Simulation summary

According to PBEsol on r2SCAN geometries, one impact of a neutral 25 eV Ar atom on bare anatase TiO2(101) (0° incidence, aim 0.1 Å from the highest Ti atom, line of flight 1.58 Å from O at 0 Å and 0.10 Å from Ti at −0.9 Å relative to the top, T<sub>slab</sub> = 0 K) (remark: not checked against measurements; one trajectory, not a mean) has a net energy change of the relaxed slab plus any departed species at rest, relative to the pristine slab and the free projectile of 2.42 eV. At the HSE06 on r2SCAN geometries level, a Zn atom (bonded to 5 O; 3.40 Å from the defect) at interstitial H (charge -1; as H on metal; nearest metals Zn at 1.6 Å, Zn at 1.7 Å, In at 3.1 Å, In at 3.4 Å and Zn at 3.4 Å) in amorphous In-Ga-Zn-O (In:Ga:Zn = 5:1:6) (remark: such values missed their lab check; a learned potential made the glass; usually not the lowest form at this charge; includes a lasting rearrangement of the glass) shows a ⁶⁷Zn NQCC (C_Q) of -9.5 MHz. At the r2SCAN+rVV10 level, HfCp2Cl2 adsorbed on bare RuO2(110) (not dissociated, surface concentration 0.85E14 cm-2) (remark: partly dissociated, with a bond stretched by over 18%; the slab's magnetism is unchecked; the slab's magnetism is probably much exaggerated; at best metastable, as a reacted form is lower in r2SCAN+rVV10) shows an E<sub>def</sub>(surface) of 1.46 eV, an adsorbate preparation energy of 5.76 eV, an adsorbate-surface interaction energy relative to the deformed fragments of -9.69 eV and a nonlocal correlation contribution to the adsorption energy (dispersion) of -1.03 eV. At the rev-vdW-DF2 level, CH<sub>3</sub>CHCHC(CH<sub>3</sub>)O* → CH<sub>3</sub>CCHC(CH<sub>3</sub>)O* + H* on the Al-terminated NiAl(100) surface (remark: not checked against measurements) shows a reaction energy with each species adsorbed separately of 0.01 eV. According to r²SCAN, the point defect Fe<sub>B</sub> in Al<sub>7</sub>BN<sub>8</sub> (Cm) (ordered alloy) (remark: this charge state isn't settled) has an iron Bader net charge at a total defect charge of -2 of 0.72 e. According to rev-vdW-DF2, COH on the Si-terminated ZrSi<sub>2</sub>(021) surface (axes c < a < b) has a q<sub>ads</sub> (Bader) of -1.64 e, an adsorption-induced work function change at a coverage of one adsorbate per 0.92 nm² of -0.16 eV and a top harmonic vibrational frequency of the adsorbed species of 3575 cm^-1. At the HSE06 level, the B<sub>C</sub>–H<sub>i</sub> complex in beta-SiC (3C polytype, charge +1, spin 1/2, about C2v symmetry, nucleus: Si with 3 C at 1.87 to 1.88 Å and 1 B at 2.01 Å, 2.01 Å from the atom with the most spin, mean of 2 alike) (remark: probably depends on the cell's size) shows a N↑ − N↓ in the atom's Voronoi cell of 0.051 electrons, a net p-electron spin within the atom's projector augmented-wave sphere of 0.029 electrons and a d-orbital spin population in the atom's PAW sphere of 0.011 electrons. According to all-electron r2SCAN ΔSCF on r2SCAN+rVV10 geometries, a Cl atom (bonded to Si; one of 3 alike) of gaseous trichloro(methyl)silane (SiMeCl3) (isolated, in vacuum) has a chemical shift ΔE<sub>b</sub> of the chlorine 2p3/2 binding energy relative to chlorine bonded to hydrogen in HCl vapour of -1.09 eV. At the r2SCAN on HSE06 geometries level, the Ge<sub>C</sub>–Mg<sub>C</sub> complex in cubic diamond (C) (charge +1, spin 1/2, about Cs symmetry, nucleus: C with 4 C at 1.52 to 1.55 Å, 2.31 Å from the atom with the most spin, mean of 2 alike) (remark: in a test radical the isotropic part was over 25% off the all-electron value) shows an isotropic ¹³C hyperfine coupling constant of 18.0 MHz and a dipolar part of the ¹³C hyperfine interaction, (A∥ − A<sub>iso</sub>)/2 of 4.87 MHz. At the harmonic transition-state theory on optB88-vdW//rev-vdW-DF2 level, the reaction WH2Cp2* + H* → WH2(Cp)* + CpH* on W(110) (remark: the same calculation in rev-vdW-DF2 missed its lab check on barriers; the saddle is only one stage's, and another may be higher; the barrier may be far too high, as the path may not begin at the reactant's lowest pose; DFT didn't follow the whole path) shows a log10 of the reverse rate coefficient in s⁻¹ per surface site at 300 °C, for unit coverages of the reacting species of 3.3. At the rev-vdW-DF2 level, the band of the N-C stretch of CH2 bonded to C and N (mixed with the C-C stretch of CH3 bonded to C; the lower in wavenumber of 2 such; one mode per cell) at the reacting site after the step Si-H* + Hf(NEtMe)4 → Si-Hf(NEtMe)3* + HNEtMe on H/Si<sub>0.5</sub>Ge<sub>0.5</sub>(100)-(2×1) with two H per dimer (one on each atom) (1.2 nm² per periodic cell) (remark: one random arrangement of the alloy; the product may have lower forms) shows a d<sub>avg</sub> of the bonds involved in the stretching mode of 1.462 Å. According to r2SCAN-D4//ωB97X-D3(BJ), gaseous Cu(hfac)2 (name: bis(hexafluoroacetylacetonato)copper) (remark: not checked against measurements) has an ionisation energy (vertical) of 9.23 eV, an adiabatic electron affinity EA_ad of 2.72 eV and a vertical electron detachment energy of the anion of 3.80 eV. At the r²SCAN level, Hf<sub>0.5</sub>Zr<sub>0.5</sub>O<sub>2</sub> (polar orthorhombic, No. 29) doped with Al on 6.25% of cation sites and F on 3.12% of anion sites (fully relaxed, one Hf<sub>15</sub>Zr<sub>15</sub>Al<sub>2</sub>O<sub>62</sub>F<sub>2</sub> special quasirandom structure (SQS), single-domain, x_1 along the long axis and x_3 along P, with P referenced to fluorite) (remark: not checked against measurements) shows an elastic constant C<sub>11</sub> of 310 GPa, an elastic constant C<sub>22</sub> of 388 GPa, an elastic constant C<sub>33</sub> of 387 GPa, an elastic constant C<sub>23</sub> of 130 GPa, an elastic constant C<sub>13</sub> of 88 GPa and an elastic constant C<sub>12</sub> of 120 GPa. At the HSE06 on r2SCAN+rVV10 geometries level, antipolar Pbca-HfO<sub>2</sub> with 12.5% of the host cations replaced by aluminum and 3.12% of the oxygen sites left vacant to compensate (epitaxially strained to the (001) plane of the polar phase at 0% biaxial strain, in its own lowest-energy orientation, single Hf<sub>28</sub>Al<sub>4</sub>O<sub>62</sub> SQS) (remark: not checked against measurements) shows a calculated VBM–CBM gap (counting any defect levels) of 5.54 eV. According to DD-r2SCAN, Mn on Ga's site next to a vacancy of N in wurtzite GaN (P63mc) (in its lowest form at each charge) (remark: not checked against measurements) has a relaxation volume of the defect with charge 0 of -0.2 Å³, a dE_f/dε for biaxial strain in the (001) plane, tension positive, q = 0 of 7 meV/% and a strain derivative of the defect formation energy under uniaxial tension along [100], charge state 0 of 2 meV/%. According to r²SCAN, an O atom (bonded to 2 In and 1 Ga; 3.22 Å from the defect) at an O vacancy (charge 0; the missing O was bonded to 2 In and 1 Ga; nearest metals Ga at 1.6 Å, In at 2.0 Å, In at 2.3 Å, In at 3.6 Å and In at 3.7 Å) in amorphous In-Ga oxide (In:Ga = 1:1) (remark: such values missed their lab check; a learned potential made the glass) has a ¹⁷O QCC (C_Q) of 3.92 MHz and a η (EFG) of 0.71. According to LAK on r2SCAN geometries, a Zn atom (neighbours O at 1.93, 1.96 and 2.05 Å; H at 1.64 Å; nearest metal In at 2.91 Å; 1.64 Å from the defect) at an O vacancy holding two H (charge 0; as two H on metals; the missing O was bonded to 3 In and 1 Zn; nearest metals In at 2.0 Å, Zn at 2.1 Å, In at 2.2 Å, In at 2.3 Å and Zn at 3.6 Å) in amorphous In-Ga-Zn oxide (In:Ga:Zn = 2:1:2) (remark: such values missed their lab check; a learned potential made the glass) has a ⁶⁷Zn NQCC (C_Q) of 23.8 MHz and a η (EFG) of 0.09. At the rev-vdW-DF2 level, the band of the Ge-H stretch of GeH3 bonded to Si (4 modes per cell) at the reacting site after the step Ge2H6(g) → GeH3* + GeH3* (at two top atoms that face each other across a trough (bare Si and bare Si)) on Si(110) covered with hydrogen except at the reacting site (1.3 nm² per periodic cell) (remark: the product may have lower forms) shows an intensity-weighted mean harmonic frequency of 2051 cm^-1. According to HSE06-D3(BJ)//r2SCAN+rVV10, the ligand transfer F* + AlCl(CH3)2 → CH3* + AlFCl(CH3), which hands CH3 to the added Zr atom (originally bonded to 6 F) on β-ZrF4(100) with one added ZrF4 unit (1.54 nm² cell) (remark: r2SCAN+rVV10 missed its lab check on barriers; a higher saddle may lie on the way; a lower path may exist; a surface atom is also pulled from its site; the product has a lower form) has an overall energy barrier, desorption included (largest energy rise from any state to any later state) of 2.72 eV. At the HSE06 on r2SCAN geometries level, cleavage along the (111) plane of MgO (Fm-3m) (cleaved between atomic layers 1.21 Å apart, one surface O-terminated and the other Mg-terminated) (remark: not checked against measurements; may depend on the slab's thickness) shows a relaxed W<sub>sep</sub> (1×1 cell, total for the two surfaces) of 11.51 J/m^2. According to HSE06 on r2SCAN geometries, an O atom (bonded to 4 Zn; 3.44 Å from the defect) at an O vacancy holding two H (charge +2; as one H on metal and a hydroxyl; the missing O was bonded to 4 Zn; nearest metals Zn at 1.9 Å, Zn at 2.0 Å, Zn at 2.4 Å, Zn at 2.7 Å and Zn at 3.5 Å) in amorphous Ga-Zn oxide (Ga:Zn = 1:5) (remark: such values missed their lab check; a learned potential made the glass) has a ¹⁷O QCC (C_Q) of -2.66 MHz. According to PBEsol, random substitution of copper by nitrogen in CuAl (C2/m) (c = 6.0/100 per lattice site, or 12% relative to Cu sites only) (remark: the lattice partly rebuilt itself on relaxing) has a minimum N–N nearest-neighbor distance of 2.63 Å, a shortest N–Cu distance of 1.98 Å, a shortest N–Al distance of 1.84 Å, a minimum Cu–Cu nearest-neighbor distance of 2.38 Å, a shortest Cu–Al distance of 2.32 Å and a minimum Al–Al nearest-neighbor distance of 2.51 Å. According to PBE0-D3(BJ)//ωB97X-D3(BJ), the addition reaction Ta((CH<sub>3</sub>)<sub>3</sub>CN)(N(CH<sub>3</sub>)<sub>2</sub>)3 + SiH<sub>2</sub>Cl<sub>2</sub> → Ta(SiH<sub>2</sub>ClNC(CH<sub>3</sub>)<sub>3</sub>)(N(CH<sub>3</sub>)<sub>2</sub>)3Cl in the gas phase (remark: not checked against measurements) has a 298 K enthalpy of the transition structure for elementary step 2 of 2 on the singlet PES relative to infinitely separated reactants of -8.2 kJ/mol. According to HSE06, Nb on Hf's site next to interstitial O in monoclinic HfO2 (P21/c) (charge 0, spin 1/2, about C1 symmetry, nucleus: O with 2 O at 2.03 to 2.28 Å and 3 Hf at 2.11 to 2.35 Å, part of the defect and with the most spin) (remark: this charge is never the stable one) has a net p-electron spin within the atom's projector augmented-wave sphere of 0.510 electrons.